Relaxed structures from a DFT study of interstitial H in amorphous In-Mg oxide (In:Mg = 5:1)

They can include metastable forms and reference structures, such as a clean host or a free molecule. Learned potentials proposed many of the starting structures, and made any amorphous part.

A periodic cell (HIn50Mg10O85, charge +1), relaxed in r2SCAN:
146
Lattice="12.4123 0 0 0 12.4123 0 0 0 12.4123" pbc="T T T"
In 11.47 2.372 0.107
O 5.608 10.114 0.131
O 7.227 0.32 0.232
Mg 2.206 5.28 0.183
O 5.078 2.755 0.489
Mg 9.425 7.881 0.748
In 3.609 11.008 0.81
O 6.938 4.782 0.871
In 10.133 11.403 0.894
In 3.017 2.215 1.004
O 12.386 11.346 1.06
O 3.849 5.784 1.151
O 9.568 5.874 1.235
In 5.756 6.607 1.304
O 0.872 1.88 1.367
O 7.614 7.826 1.624
In 8.908 3.623 1.686
O 10.34 9.402 1.73
O 2.173 9.653 1.656
In 11.628 5.655 1.793
In 0.076 9.289 1.784
O 11.054 3.471 1.865
O 1.252 4.919 2.017
O 8.063 10.738 2.002
In 6.358 9.53 2.084
O 2.993 0.313 2.362
In 7.647 0.338 2.35
O 9.828 0.38 2.445
O 7.435 2.36 2.387
In 5.737 3.623 2.387
In 0.948 0.07 2.54
O 4.681 10.651 2.575
O 12.089 7.472 2.715
O 3.601 3.355 2.793
Mg 8.284 6.24 2.836
O 4.909 7.97 2.781
In 2.994 5.639 3
In 0.441 3.267 3.161
O 6.301 5.648 3.253
In 3.243 9.088 3.34
In 9.057 9.28 3.378
O 8.768 4.506 3.691
O 0.235 10.936 3.911
O 12.339 1.352 3.963
O 2.094 7.447 4.023
O 9.367 7.353 4.043
In 4.308 12.107 3.95
O 11.679 4.947 4.08
O 7.019 9.223 4.206
In 10.795 12.195 4.184
O 6.504 12.323 4.237
Mg 5.93 7.493 4.444
O 5.776 3.077 4.597
In 12.233 6.89 4.685
In 3.658 3.175 4.947
O 3.691 5.324 4.894
O 3.259 10.504 4.947
O 9.542 10.647 4.859
O 1.472 3.298 5.164
In 10.123 4.068 5.218
In 7.172 4.486 5.172
O 3.951 1.095 5.321
In 6.604 1.454 5.721
O 7.027 6.49 5.715
In 7.415 10.699 5.655
O 8.374 2.66 5.784
In 1.337 10.727 5.752
In 2.915 7.015 5.941
In 0.24 1.746 6.089
In 8.995 7.349 6.093
O 4.814 7.992 6.098
O 11.156 8.081 6.106
O 10.985 0.186 6.17
O 0.92 6.263 6.513
O 11.007 2.915 6.665
O 9.402 5.405 6.675
Mg 10.394 10.157 6.675
O 1.443 0.193 6.791
O 2.123 8.851 6.794
O 7.902 12.411 6.829
O 8.558 9.222 6.912
O 3.556 3.136 7.106
In 9.495 1.318 7.177
In 1.832 4.38 7.196
O 12.316 10.301 7.24
In 3.448 0.931 7.349
In 4.092 9.613 7.341
In 5.671 6.312 7.362
O 6.041 10.47 7.361
O 6.562 4.351 7.465
In 0.271 8.168 7.539
O 5.637 1.282 7.584
O 3.624 5.902 7.606
O 0.839 2.668 8.06
Mg 7.073 9.01 8.162
O 3.267 11.344 8.178
In 8.492 4.741 8.432
O 7.309 7.063 8.44
Mg 6.628 12.218 8.502
In 5.189 3.107 8.611
In 0.298 11.918 8.577
H 9.201 9.946 8.724
O 10.991 0.716 8.822
O 9.118 2.743 8.826
In 11.275 2.958 8.914
O 10.122 10.194 8.867
O 4.275 8.22 9.102
O 1.742 4.868 9.286
O 3.641 1.718 9.429
O 10.68 5.029 9.461
O 12.4 7.806 9.538
In 3.418 6.239 9.668
O 8.153 0.094 9.872
O 4.875 4.8 9.899
In 1.841 2.643 10.093
O 7.011 9.324 10.112
Mg 10.002 11.957 10.105
O 1.372 0.416 10.219
In 0.148 5.778 10.223
O 5.513 11.883 10.242
In 3.364 12.026 10.152
O 0.04 10.516 10.318
O 6.489 2.548 10.372
Mg 8.39 1.998 10.539
O 7.914 5.159 10.473
In 7.494 7.25 10.53
In 10.819 9.063 10.618
O 12.268 2.988 10.732
In 4.965 9.022 10.887
In 1.38 8.827 11.056
O 2.105 6.815 11.199
O 9.472 7.488 11.221
O 3.059 10.073 11.241
In 7.343 11.072 11.328
In 6.062 4.289 11.494
In 9.82 5.199 11.473
O 9.441 10.496 11.544
O 5.707 7.129 11.628
Mg 0.226 12.01 11.61
In 5.576 1.135 11.652
O 10.849 0.456 11.809
O 2.478 3.509 11.871
O 9.398 3.129 12.03
O 11.858 5.449 12.116
O 3.61 0.403 12.169
O 12.144 8.531 12.244

A periodic cell (HIn50Mg10O85, charge +1), relaxed in HSE06:
146
Lattice="12.4123 0 0 0 12.4123 0 0 0 12.4123" pbc="T T T"
In 11.466 2.361 0.108
O 5.588 10.104 0.139
Mg 2.22 5.272 0.184
O 7.19 0.287 0.256
O 5.068 2.748 0.487
Mg 9.395 7.872 0.756
In 3.604 11.005 0.807
O 6.912 4.781 0.86
In 10.143 11.392 0.894
In 3.009 2.207 1.005
O 12.385 11.337 1.068
O 3.827 5.825 1.174
O 9.563 5.866 1.239
In 5.75 6.602 1.324
O 0.864 1.878 1.379
O 7.597 7.824 1.643
In 8.911 3.642 1.684
In 0.076 9.267 1.742
O 10.337 9.389 1.723
O 2.167 9.658 1.666
O 11.051 3.476 1.85
In 11.628 5.653 1.776
O 1.243 4.908 2.026
O 8.051 10.731 2.019
In 6.349 9.538 2.089
O 2.982 0.313 2.359
In 7.652 0.337 2.355
O 7.451 2.363 2.364
In 5.741 3.604 2.375
In 0.944 0.072 2.543
O 9.823 0.337 2.458
O 4.678 10.662 2.567
O 12.108 7.46 2.701
O 3.617 3.351 2.784
Mg 8.28 6.245 2.85
O 4.929 7.985 2.803
In 2.979 5.62 3.007
In 0.417 3.265 3.163
O 6.301 5.624 3.249
In 3.243 9.085 3.328
In 9.049 9.299 3.372
O 8.775 4.511 3.703
O 0.242 10.981 3.942
In 4.3 12.109 3.943
O 12.329 1.362 3.961
O 2.112 7.442 4.03
O 9.336 7.383 4.044
O 11.672 4.952 4.09
O 7.025 9.256 4.231
In 10.809 12.192 4.188
O 6.498 12.347 4.239
Mg 5.953 7.534 4.465
O 5.769 3.068 4.597
In 12.286 6.88 4.667
In 3.649 3.163 4.938
O 3.659 5.305 4.893
O 3.238 10.509 4.904
O 9.549 10.645 4.86
In 7.153 4.487 5.14
O 1.465 3.288 5.16
In 10.118 4.102 5.244
O 3.912 1.087 5.311
In 6.61 1.466 5.724
O 7.041 6.481 5.711
In 7.432 10.711 5.676
O 8.356 2.689 5.803
In 1.363 10.749 5.76
In 2.938 7.014 5.944
In 0.235 1.75 6.087
In 9.012 7.356 6.084
O 4.825 7.993 6.12
O 11.197 8.067 6.077
O 10.976 0.2 6.164
O 0.953 6.263 6.504
Mg 10.439 10.149 6.632
O 10.997 2.912 6.654
O 9.42 5.434 6.709
O 7.899 0.018 6.827
O 1.432 0.202 6.816
O 2.149 8.853 6.798
O 8.601 9.218 6.94
O 3.55 3.139 7.096
In 9.498 1.328 7.166
In 1.834 4.375 7.192
O 12.341 10.302 7.226
In 3.447 0.935 7.343
In 5.69 6.317 7.356
In 4.109 9.591 7.396
O 6.06 10.46 7.371
O 6.556 4.363 7.487
In 0.294 8.172 7.519
O 5.631 1.299 7.573
O 3.654 5.909 7.609
O 0.822 2.687 8.057
Mg 7.106 9.037 8.193
O 3.312 11.354 8.171
In 8.484 4.721 8.423
O 7.273 7.097 8.456
Mg 6.617 12.238 8.508
In 5.172 3.113 8.61
H 9.29 9.83 8.567
In 0.274 11.915 8.581
O 10.978 0.708 8.82
O 9.129 2.745 8.82
In 11.278 2.955 8.918
O 10.14 10.167 8.874
O 4.22 8.228 9.15
O 1.734 4.872 9.276
O 3.617 1.723 9.409
O 10.705 5.016 9.472
O 0.006 7.808 9.512
In 3.412 6.223 9.659
O 8.142 0.101 9.887
O 4.851 4.779 9.925
In 1.83 2.636 10.096
O 6.985 9.323 10.142
Mg 9.982 11.945 10.099
In 3.366 12.031 10.149
O 1.373 0.398 10.21
In 0.155 5.793 10.219
O 5.51 11.909 10.248
O 0.033 10.514 10.308
O 6.483 2.545 10.378
Mg 8.388 2.007 10.525
O 7.926 5.166 10.454
In 7.489 7.25 10.534
In 10.813 9.067 10.623
O 12.263 2.949 10.734
In 4.956 8.999 10.917
In 1.387 8.823 11.014
O 2.103 6.807 11.185
O 9.459 7.496 11.228
O 3.049 10.073 11.242
In 7.332 11.076 11.324
In 6.069 4.281 11.487
In 9.825 5.196 11.459
O 5.725 7.127 11.65
O 9.435 10.504 11.55
Mg 0.219 11.997 11.605
In 5.578 1.133 11.666
O 10.851 0.449 11.824
O 2.461 3.495 11.879
O 9.397 3.139 12.031
O 11.845 5.469 12.102
O 3.612 0.394 12.169
O 12.164 8.54 12.209

A periodic cell (HIn50Mg10O85, charge -1), relaxed in r2SCAN:
146
Lattice="12.4123 0 0 0 12.4123 0 0 0 12.4123" pbc="T T T"
In 11.479 2.364 0.134
O 5.57 10.136 0.123
O 7.251 0.319 0.227
Mg 2.229 5.117 0.269
O 5.132 2.756 0.526
Mg 9.455 7.919 0.747
O 6.974 4.79 0.923
In 3.584 11.011 0.903
In 10.148 11.398 0.872
In 3.072 2.169 1.038
O 0.015 11.348 1.045
O 3.892 5.666 1.175
O 9.568 5.874 1.248
In 5.744 6.621 1.238
O 0.895 1.892 1.399
O 7.606 7.827 1.489
In 8.91 3.605 1.708
In 0.168 9.262 1.683
O 10.417 9.399 1.715
In 11.612 5.629 1.827
O 11.054 3.452 1.909
O 2.211 9.723 1.944
In 6.385 9.549 2.02
O 8.12 10.743 1.965
O 1.275 4.905 2.055
In 7.688 0.34 2.333
O 3.001 0.345 2.392
O 7.433 2.356 2.415
In 5.762 3.674 2.442
In 0.952 0.054 2.546
O 9.861 0.387 2.452
O 4.907 8.005 2.605
O 4.741 10.693 2.639
Mg 8.244 6.235 2.748
O 12.118 7.466 2.654
O 3.641 3.324 2.834
In 3.01 5.697 3.019
In 0.489 3.259 3.168
O 6.298 5.728 3.251
In 9.116 9.322 3.371
In 3.391 9.105 3.585
O 8.736 4.531 3.688
O 9.331 7.353 3.932
In 4.347 12.201 3.941
O 12.376 1.38 3.973
O 0.236 11.006 3.966
O 11.719 4.962 4.077
O 2.072 7.422 4.056
O 7.048 9.252 4.086
In 10.821 12.229 4.212
O 6.546 12.368 4.212
Mg 5.947 7.512 4.311
In 12.368 6.903 4.642
O 5.836 3.185 4.658
O 3.689 5.338 4.906
O 9.593 10.69 4.855
In 3.711 3.224 4.987
In 10.139 4.035 5.147
O 3.271 10.735 5.054
O 1.51 3.303 5.194
In 7.214 4.585 5.314
O 4.084 1.168 5.362
O 4.517 8.346 5.407
In 7.44 10.717 5.585
In 6.638 1.489 5.705
O 8.408 2.68 5.769
O 6.9 6.617 5.766
In 1.306 10.757 5.789
In 2.981 7.018 6
In 9.012 7.293 5.977
In 0.254 1.773 6.098
O 11.203 7.988 6.076
O 11.033 0.31 6.178
O 9.244 5.332 6.535
O 0.995 6.252 6.539
O 8.52 9.146 6.583
O 11.051 3.016 6.671
O 7.946 0.047 6.777
O 1.467 0.211 6.84
O 2.15 8.91 6.772
Mg 10.3 10.024 6.799
In 4.258 9.771 7.021
O 3.574 3.178 7.149
In 9.493 1.385 7.18
In 1.813 4.357 7.191
O 12.245 10.299 7.239
O 6.216 10.519 7.339
In 3.503 0.94 7.373
In 0.322 8.171 7.519
O 5.704 1.35 7.601
O 6.605 4.484 7.575
In 5.88 6.522 7.592
O 3.794 6.04 7.672
O 0.829 2.631 8.082
H 5.273 8.217 8.062
O 3.441 11.35 8.156
Mg 7.81 9.237 8.363
In 8.572 4.872 8.502
O 7.782 7.066 8.519
In 0.197 12.004 8.53
Mg 6.659 12.232 8.478
In 5.24 3.147 8.63
O 10.889 0.775 8.815
O 9.107 2.822 8.84
O 9.704 9.904 8.816
In 11.262 2.978 8.927
O 1.733 4.819 9.252
O 3.661 1.703 9.435
O 10.677 5.059 9.47
O 0.056 7.776 9.513
O 3.362 8.23 9.732
O 8.172 0.052 9.849
In 3.371 6.114 9.761
O 4.868 4.739 9.991
Mg 9.998 11.72 9.964
In 1.84 2.583 10.094
O 6.883 9.292 10.142
O 1.372 0.372 10.2
O 11.96 10.794 10.153
O 5.527 11.889 10.24
In 3.372 12.004 10.172
In 0.16 5.723 10.291
O 6.541 2.52 10.389
Mg 8.457 1.93 10.534
In 10.793 9.04 10.451
O 7.89 5.178 10.569
In 7.532 7.292 10.613
O 12.275 3.005 10.741
In 1.615 8.592 10.949
In 4.882 9.044 10.89
O 1.952 6.508 11.346
O 9.533 7.468 11.256
In 7.344 11.059 11.319
O 2.929 10.233 11.413
In 6.124 4.235 11.543
In 9.794 5.198 11.522
O 5.66 7.122 11.564
O 9.389 10.435 11.581
Mg 0.167 11.961 11.565
In 5.593 1.126 11.66
O 10.829 0.486 11.858
O 2.495 3.402 11.881
O 9.399 3.117 12.053
O 12.312 8.714 12.073
O 3.656 0.414 12.208
O 11.798 5.389 12.159

A periodic cell (HIn50Mg10O85, charge -1), relaxed in HSE06:
146
Lattice="12.4123 0 0 0 12.4123 0 0 0 12.4123" pbc="T T T"
In 11.48 2.364 0.134
O 5.564 10.122 0.128
O 7.213 0.292 0.25
Mg 2.244 5.098 0.266
O 5.125 2.753 0.519
Mg 9.441 7.91 0.763
O 6.952 4.784 0.915
In 3.583 10.998 0.893
In 10.157 11.391 0.878
In 3.071 2.154 1.038
O 0.022 11.34 1.062
O 3.874 5.701 1.19
O 9.566 5.862 1.254
In 5.747 6.614 1.258
O 0.895 1.895 1.414
O 7.606 7.829 1.52
In 8.913 3.625 1.705
In 0.174 9.249 1.658
O 10.42 9.393 1.714
In 11.618 5.628 1.812
O 11.052 3.459 1.893
O 2.217 9.7 1.932
In 6.382 9.556 2.026
O 8.111 10.74 1.978
O 1.269 4.889 2.057
In 7.693 0.34 2.337
O 2.99 0.333 2.391
O 7.451 2.36 2.395
In 5.769 3.657 2.433
O 9.856 0.339 2.478
In 0.948 0.062 2.552
O 12.136 7.455 2.638
O 4.929 8.017 2.609
O 4.732 10.697 2.631
O 3.662 3.311 2.824
Mg 8.246 6.24 2.765
In 2.992 5.685 3.018
In 0.465 3.255 3.168
O 6.299 5.716 3.249
In 9.106 9.335 3.363
In 3.395 9.097 3.575
O 8.738 4.536 3.703
O 9.324 7.376 3.93
In 4.338 12.195 3.939
O 12.36 1.385 3.969
O 0.261 11.039 3.999
O 11.712 4.967 4.078
O 2.082 7.417 4.053
O 7.052 9.278 4.101
In 10.834 12.207 4.226
O 6.536 12.389 4.21
Mg 5.962 7.529 4.31
In 12.39 6.897 4.628
O 5.831 3.178 4.659
O 3.651 5.317 4.899
O 9.605 10.672 4.863
In 3.703 3.214 4.977
O 3.274 10.721 5.048
O 1.498 3.285 5.191
In 10.134 4.069 5.169
In 7.2 4.581 5.304
O 4.038 1.161 5.35
O 4.514 8.339 5.4
In 7.464 10.723 5.598
In 6.645 1.497 5.703
O 8.392 2.708 5.785
O 6.909 6.607 5.755
In 1.322 10.763 5.81
In 2.991 7.011 5.997
In 9.02 7.3 5.961
In 0.241 1.768 6.094
O 11.233 7.97 6.065
O 11.019 0.332 6.172
O 1.018 6.244 6.528
O 9.26 5.363 6.559
O 8.531 9.136 6.597
O 11.046 3.019 6.661
O 7.949 0.07 6.767
O 2.153 8.906 6.77
Mg 10.309 10.002 6.815
O 1.45 0.213 6.859
In 4.278 9.776 7.002
O 3.564 3.187 7.138
In 9.492 1.403 7.172
In 1.791 4.337 7.175
O 12.251 10.298 7.245
O 6.232 10.531 7.327
In 3.499 0.943 7.364
In 0.335 8.166 7.508
O 5.696 1.367 7.584
O 6.599 4.5 7.584
In 5.891 6.544 7.577
O 3.829 6.068 7.67
H 5.27 8.252 8.043
O 0.808 2.636 8.082
O 3.474 11.357 8.139
Mg 7.805 9.238 8.37
In 8.561 4.877 8.498
O 7.758 7.07 8.535
In 0.173 12.011 8.536
Mg 6.649 12.248 8.475
In 5.226 3.155 8.619
O 10.876 0.785 8.809
O 9.112 2.838 8.829
O 9.701 9.89 8.827
In 11.258 2.982 8.929
O 1.716 4.825 9.226
O 3.636 1.701 9.41
O 10.686 5.054 9.477
O 0.075 7.785 9.502
In 3.361 6.085 9.738
O 3.395 8.185 9.78
O 8.166 0.063 9.855
O 4.849 4.716 10.006
Mg 9.985 11.721 9.961
In 1.827 2.563 10.095
O 1.375 0.348 10.197
O 6.884 9.295 10.154
O 11.916 10.824 10.152
O 5.529 11.915 10.243
In 3.381 11.998 10.163
In 0.16 5.732 10.282
O 6.532 2.521 10.391
Mg 8.448 1.949 10.509
In 10.796 9.054 10.461
O 7.904 5.183 10.565
In 7.549 7.297 10.617
O 12.269 2.985 10.741
In 4.902 9.011 10.917
In 1.647 8.561 10.953
O 1.949 6.477 11.334
O 9.534 7.484 11.27
In 7.338 11.07 11.314
O 2.941 10.223 11.398
In 6.13 4.234 11.533
In 9.798 5.195 11.515
O 5.708 7.118 11.593
O 9.381 10.458 11.589
Mg 0.161 11.952 11.57
In 5.595 1.128 11.67
O 10.845 0.491 11.899
O 2.48 3.377 11.883
O 12.344 8.743 12.047
O 9.401 3.127 12.055
O 11.784 5.417 12.145
O 3.662 0.402 12.209

A periodic cell (In50Mg10O85), relaxed in r2SCAN:
145
Lattice="12.4123 0 0 0 12.4123 0 0 0 12.4123" pbc="T T T"
In 11.454 2.389 0.137
O 7.264 0.363 0.221
O 5.539 10.185 0.167
Mg 2.196 5.171 0.289
O 5.102 2.782 0.531
Mg 9.409 7.953 0.741
O 6.948 4.823 0.911
In 3.537 11.051 0.932
In 10.116 11.427 0.871
In 3.037 2.214 1.046
O 12.384 11.379 1.042
O 3.862 5.693 1.2
O 9.545 5.901 1.244
In 5.708 6.642 1.252
O 0.868 1.925 1.397
O 7.557 7.846 1.487
In 8.895 3.62 1.711
In 0.128 9.289 1.682
O 10.378 9.423 1.719
In 11.589 5.665 1.823
O 11.036 3.49 1.905
O 2.166 9.759 1.963
O 8.073 10.768 1.983
O 1.251 4.938 2.078
In 6.342 9.567 2.055
In 7.648 0.366 2.346
O 2.958 0.379 2.402
O 9.817 0.424 2.435
O 7.405 2.386 2.423
In 5.729 3.69 2.433
In 0.905 0.086 2.542
Mg 8.221 6.252 2.742
O 12.108 7.49 2.663
O 4.874 8.006 2.658
O 4.692 10.71 2.672
O 3.609 3.365 2.855
In 2.997 5.708 3.051
In 0.453 3.285 3.172
O 6.282 5.717 3.264
In 9.086 9.348 3.378
In 3.353 9.127 3.588
O 8.746 4.548 3.699
O 9.299 7.375 3.922
O 0.159 11.029 3.94
O 12.321 1.406 3.967
In 4.298 12.246 3.951
O 11.702 4.978 4.103
O 2.07 7.441 4.077
O 7.016 9.249 4.106
In 10.749 12.256 4.196
O 6.49 12.379 4.236
Mg 5.916 7.519 4.352
In 12.369 6.915 4.641
O 5.805 3.164 4.665
O 9.532 10.715 4.866
In 3.686 3.256 5.01
O 3.687 5.373 4.956
O 3.196 10.767 5.049
O 1.472 3.304 5.209
In 10.135 4.048 5.181
In 7.212 4.557 5.25
O 3.981 1.196 5.379
O 4.525 8.391 5.495
In 7.377 10.689 5.616
In 6.612 1.488 5.732
O 8.409 2.647 5.764
O 6.903 6.582 5.761
In 1.199 10.776 5.754
In 2.972 7.056 6.029
In 9.012 7.302 5.963
In 0.195 1.762 6.09
O 11.189 7.98 6.066
O 10.971 0.314 6.164
O 9.241 5.352 6.577
O 1.012 6.27 6.562
O 8.498 9.143 6.605
O 11.034 3.025 6.71
O 2.086 8.954 6.75
O 7.874 0.002 6.82
O 1.408 0.214 6.828
Mg 10.246 10.072 6.815
In 4.114 9.91 6.944
In 9.446 1.35 7.202
O 3.551 3.277 7.176
In 1.693 4.328 7.176
O 12.188 10.312 7.243
In 3.416 1.003 7.387
O 6.125 10.401 7.394
In 0.277 8.192 7.525
O 5.637 1.319 7.6
O 6.659 4.357 7.557
In 5.946 6.34 7.581
O 3.954 6.396 7.761
O 0.816 2.61 8.108
O 3.369 11.416 8.176
Mg 7.777 9.251 8.388
In 8.602 4.786 8.511
O 7.582 7.16 8.534
In 0.197 11.995 8.547
Mg 6.591 12.206 8.511
In 5.231 3.11 8.657
O 10.875 0.745 8.81
O 9.679 9.904 8.835
O 9.094 2.759 8.876
In 11.244 2.93 8.958
O 1.77 4.878 9.215
O 3.634 1.733 9.445
O 10.662 5.039 9.467
O 0.039 7.78 9.517
O 3.383 8.301 9.723
In 3.403 6.168 9.807
O 8.136 0.031 9.854
O 4.913 4.784 9.938
Mg 9.97 11.709 9.961
In 1.831 2.619 10.116
O 1.343 0.407 10.217
O 6.844 9.315 10.176
O 11.96 10.787 10.165
In 3.335 12.035 10.2
In 0.165 5.719 10.279
O 5.482 11.895 10.271
O 6.522 2.515 10.407
O 7.883 5.198 10.528
In 10.775 9.041 10.468
Mg 8.437 1.89 10.592
In 7.469 7.304 10.642
O 12.271 3.053 10.756
In 1.591 8.628 10.937
In 4.847 9.108 10.939
O 9.481 7.481 11.248
O 1.955 6.549 11.339
In 7.326 11.07 11.348
O 2.886 10.268 11.443
In 6.118 4.248 11.533
In 9.781 5.228 11.52
O 5.59 7.144 11.575
O 9.371 10.441 11.595
Mg 0.132 11.986 11.567
In 5.569 1.135 11.692
O 10.79 0.519 11.843
O 2.488 3.463 11.886
O 9.378 3.147 12.059
O 12.29 8.72 12.077
O 3.624 0.451 12.229
O 11.788 5.439 12.15

A periodic cell (HIn50Mg10O85, charge +1), relaxed in r2SCAN:
146
Lattice="12.4123 0 0 0 12.4123 0 0 0 12.4123" pbc="T T T"
In 11.491 2.389 0.122
Mg 2.155 5.294 0.183
O 5.518 10.095 0.17
O 7.207 0.326 0.26
O 5.087 2.771 0.509
Mg 9.439 7.936 0.77
In 3.59 11.028 0.83
O 6.946 4.788 0.906
In 10.171 11.431 0.921
In 3.028 2.231 1.021
O 3.814 5.809 1.128
O 0.015 11.356 1.063
O 9.58 5.887 1.228
In 5.721 6.617 1.3
O 0.882 1.891 1.402
O 7.564 7.824 1.548
In 8.915 3.62 1.709
In 0.08 9.276 1.716
O 2.178 9.651 1.664
In 11.627 5.641 1.793
O 10.356 9.445 1.778
O 11.057 3.466 1.887
O 1.264 4.915 2.04
O 8.033 10.741 1.989
In 6.332 9.521 2.108
O 3.006 0.324 2.351
In 7.654 0.33 2.381
O 7.443 2.35 2.415
In 5.76 3.628 2.422
O 9.831 0.404 2.458
In 0.967 0.071 2.564
O 12.164 7.455 2.645
O 4.674 10.674 2.609
O 3.631 3.372 2.799
Mg 8.251 6.245 2.783
O 4.875 7.961 2.793
In 3.014 5.66 2.994
In 0.46 3.267 3.18
O 6.279 5.661 3.269
In 3.238 9.108 3.365
In 9.058 9.355 3.42
O 8.756 4.527 3.702
O 9.347 7.389 3.918
O 0.242 10.973 3.947
O 12.347 1.358 3.995
In 4.288 12.127 3.985
O 11.707 4.946 4.069
O 2.106 7.46 4.078
O 6.997 9.24 4.177
In 10.816 12.223 4.202
O 6.485 12.325 4.314
Mg 5.948 7.498 4.435
In 12.389 6.864 4.616
O 5.798 3.08 4.652
O 9.468 10.796 4.848
In 3.67 3.205 4.949
O 3.671 5.329 4.89
O 3.234 10.518 4.96
O 1.47 3.291 5.19
In 10.151 4.069 5.197
In 7.174 4.527 5.228
O 3.738 1.122 5.285
O 7.075 6.541 5.715
In 7.395 10.661 5.692
In 6.676 1.464 5.75
O 8.419 2.646 5.765
In 1.312 10.688 5.782
In 2.966 7.007 5.996
In 9.105 7.33 5.979
O 4.82 8.021 6.047
O 11.252 7.952 5.984
In 0.273 1.716 6.11
O 10.995 0.175 6.222
O 1 6.245 6.538
O 9.417 5.392 6.635
O 11.045 2.92 6.656
O 8.661 9.189 6.675
O 1.45 0.118 6.902
O 2.145 8.892 6.873
Mg 10.255 10.392 6.862
O 7.884 12.399 7.017
O 3.562 3.206 7.118
In 9.504 1.369 7.169
In 1.811 4.375 7.192
O 12.229 10.277 7.25
In 3.377 1.046 7.343
In 5.817 6.525 7.429
In 4.19 9.554 7.375
O 6.21 10.267 7.444
O 5.585 1.355 7.524
O 6.603 4.46 7.505
In 0.24 8.157 7.49
O 3.787 5.944 7.634
O 0.859 2.636 8.065
O 3.797 11.486 8.153
Mg 5.956 12.011 8.342
Mg 7.835 9.293 8.422
In 8.538 4.864 8.456
O 7.527 7.163 8.497
In 5.218 3.187 8.598
In 0.19 11.927 8.584
O 10.914 0.73 8.85
O 9.128 2.822 8.809
In 11.281 2.984 8.914
O 9.733 10.167 8.917
H 8.124 0.167 9.05
O 4.223 8.229 9.132
O 1.74 4.874 9.271
O 3.654 1.743 9.432
O 10.696 5.065 9.473
O 12.368 7.843 9.498
In 3.422 6.24 9.669
O 8.246 0.237 10.013
O 4.832 4.774 9.962
In 1.856 2.661 10.104
O 1.382 0.391 10.181
In 0.162 5.832 10.218
O 6.986 9.326 10.249
Mg 10.05 11.87 10.162
In 3.364 12.052 10.16
O 12.302 10.589 10.293
O 5.56 11.888 10.305
O 6.499 2.579 10.381
O 7.914 5.156 10.516
In 10.68 9.089 10.484
Mg 8.43 2.186 10.56
In 7.464 7.25 10.599
O 12.275 2.952 10.723
In 4.928 9.018 10.897
In 1.302 8.857 10.996
O 2.058 6.836 11.17
O 2.99 10.107 11.198
O 9.455 7.489 11.251
In 6.046 4.305 11.531
In 9.837 5.25 11.499
In 7.303 11.024 11.469
O 5.637 7.095 11.612
O 9.389 10.528 11.628
Mg 0.242 12.027 11.614
In 5.592 1.169 11.657
O 10.878 0.471 11.839
O 2.458 3.514 11.893
O 9.427 3.169 12.052
O 11.906 5.423 12.118
O 3.62 0.419 12.164
O 12.057 8.588 12.168
